{"formula": "non-crystalline In–Ga–Zn oxide with [In]:[Ga]:[Zn] = 1:3:2", "case": "O atom (neighbours Ga at 1.84 Å (which has 4 O), Ga at 2.05 Å (6 O), In at 2.16 Å (5 O); 3.23 Å from the defect) at an O vacancy (charge +1; the missing O was bonded to 1 In and 2 Zn; nearest metals In at 2.0 Å, Zn at 2.0 Å, Zn at 2.5 Å, In at 3.4 Å and In at 3.4 Å)", "xc": "LAK on r2SCAN geometries", "remark": "not checked against measurements; a learned potential made the glass; this form is never the stable one in HSE06", "¹⁷O Fermi contact term [MHz]": -33.4, "¹⁷O hyperfine coupling Axx (smallest-magnitude principal value) [MHz]": -24.6, "intermediate-magnitude ¹⁷O A-tensor principal component [MHz]": -24.7, "¹⁷O hyperfine principal value (largest in magnitude) [MHz]": -51.0}